Computed values

| compound | space group | case | method | remark | surface formation energy [J m⁻²] |
|---|---|---|---|---|---|
| (100)-oriented intermetallic Sr₂Pt₂Cd surface | #71 | 9.1 Å film | DFT-r2SCAN | doubtful: it includes the strain energy of another functional's geometry | 0.79 |